Simulation summary

Within r2SCAN+U, PbCrF4 in I4/mcm is found to have a F-site V_zz of 5.11 ×10²¹ V/m² and a (V_xx − V_yy)/V_zz at the F site of 0.82.
GaZnCuCo in P4mm, no. 99 was studied in r2SCAN meta-GGA, where its Co-site V_zz equals -1.85 ×10²¹ V/m², its (V_xx − V_yy)/V_zz at the Co site equals 0.01, its Co quadrupolar coupling constant C_Q (absolute value) equals 18.8 MHz, its highest Co NQR frequency equals 4.03 MHz, its Cu-site V_zz equals -2.44 ×10²¹ V/m² and its (V_xx − V_yy)/V_zz at the Cu site equals 0.38.
Sr2MgCu3As4 in P-4m2 was studied in r2SCAN meta-GGA, where its Sr-site V_zz equals 1.76 ×10²¹ V/m², its (V_xx − V_yy)/V_zz at the Sr site equals 0.20, its Sr quadrupolar coupling constant C_Q (absolute value) equals 13.0 MHz, its highest Sr NQR frequency equals 2.16 MHz, its Mg-site V_zz equals -0.10 ×10²¹ V/m² and its (V_xx − V_yy)/V_zz at the Mg site equals 0.00.
Within r2SCAN+U, Mn2NbO3(PO4) in Cm is found to have a Mn-site V_zz of -5.94 ×10²¹ V/m², a (V_xx − V_yy)/V_zz at the Mn site of 0.61, a Mn quadrupolar coupling constant C_Q (absolute value) of 47.4 MHz, a highest Mn NQR frequency of 13.4 MHz, a Nb-site V_zz of 8.69 ×10²¹ V/m² and a (V_xx − V_yy)/V_zz at the Nb site of 0.99.
GaNbRh2 in I4/mmm, no. 139 was studied in r2SCAN meta-GGA, where its Rh-site V_zz equals -2.02 ×10²¹ V/m², its (V_xx − V_yy)/V_zz at the Rh site equals 0.00, its Nb-site V_zz equals -1.12 ×10²¹ V/m², its (V_xx − V_yy)/V_zz at the Nb site equals 0.00, its Nb quadrupolar coupling constant C_Q (absolute value) equals 8.69 MHz and its highest Nb NQR frequency equals 1.45 MHz.
Within r2SCAN meta-GGA, Tutton salt Tl2Zn(SeO4)2·6H2O is found to have a Se-site V_zz of -1.66 ×10²¹ V/m² and a (V_xx − V_yy)/V_zz at the Se site of 0.57.
Within r2SCAN+U, CoCdCaF6 in P-31c, no. 163 is found to have a Ca-site V_zz of 2.83 ×10²¹ V/m², a (V_xx − V_yy)/V_zz at the Ca site of 0.00, a Ca quadrupolar coupling constant C_Q (absolute value) of 2.80 MHz, a highest Ca NQR frequency of 0.599 MHz, a Cd-site V_zz of 2.84 ×10²¹ V/m² and a (V_xx − V_yy)/V_zz at the Cd site of 0.00.
Within r2SCAN+U, AgMnP2O8 in C2/m, no. 12 is found to have a P-site V_zz of -2.09 ×10²¹ V/m² and a (V_xx − V_yy)/V_zz at the P site of 0.05.
Sr10Mg2Fe3Mo5O30 in P-1 was studied in r2SCAN+U, where its Mg-site V_zz equals -0.62 ×10²¹ V/m², its (V_xx − V_yy)/V_zz at the Mg site equals 0.78, its Mg quadrupolar coupling constant C_Q (absolute value) equals 2.97 MHz and its highest Mg NQR frequency equals 0.816 MHz.
Within r2SCAN meta-GGA, Zn4Ag2Sr in I4/mmm, no. 139 is found to have a Sr-site V_zz of -1.20 ×10²¹ V/m², a (V_xx − V_yy)/V_zz at the Sr site of 0.00, a Sr quadrupolar coupling constant C_Q (absolute value) of 8.85 MHz, a highest Sr NQR frequency of 1.47 MHz, an Ag-site V_zz of -3.03 ×10²¹ V/m² and a (V_xx − V_yy)/V_zz at the Ag site of 0.00.
Ir3Nb in P63/mmc, no. 194 was studied in r2SCAN meta-GGA, where its Nb-site V_zz equals -3.12 ×10²¹ V/m², its (V_xx − V_yy)/V_zz at the Nb site equals 0.00, its Nb quadrupolar coupling constant C_Q (absolute value) equals 24.1 MHz and its highest Nb NQR frequency equals 4.02 MHz.
NpAg2Na2S4 in C2/m, no. 12 was studied in r2SCAN meta-GGA, where its Na-site V_zz equals 0.91 ×10²¹ V/m², its (V_xx − V_yy)/V_zz at the Na site equals 0.15, its Na quadrupolar coupling constant C_Q (absolute value) equals 2.30 MHz, its highest Na NQR frequency equals 1.15 MHz, its Ag-site V_zz equals -3.56 ×10²¹ V/m² and its (V_xx − V_yy)/V_zz at the Ag site equals 0.43.